Calculated properties

Calculations on Rh(cyclo[C(CH2)CHCHCHCH])(chd)* dissociation on Rh(100) (forming Rh(chd)* + cyclo[C(CH2)CHCHCHCH]*) (chd: 1,3-cyclohexadiene) with harmonic transition-state theory on optB88-vdW//rev-vdW-DF2 (remark: the same calculation in rev-vdW-DF2 missed its lab check on barriers; an adsorbate's ring lies on the surface, and has nearly left its metal) yield a log10 of the forward rate coefficient in s⁻¹ at 200 °C of 10.3, a log10 of the forward rate coefficient in s⁻¹ at 300 °C of 10.7 and a log10 of the forward rate coefficient in s⁻¹ at 400 °C of 10.9. Calculations on the reaction RuO3(OH)* → RuO4* + H* on Al/Ru-terminated RuAl(110) with harmonic transition-state theory on rev-vdW-DF2 (remark: this method missed its lab check on barriers) yield a log10 of the forward rate coefficient in s⁻¹ at 200 °C of 5.1, a log10 of the forward rate coefficient in s⁻¹ at 300 °C of 6.5, a log10 of the forward rate coefficient in s⁻¹ at 400 °C of 7.4 and a lg(k_rev/s⁻¹) at 300 °C, site-normalised, unit coverages of 0.4.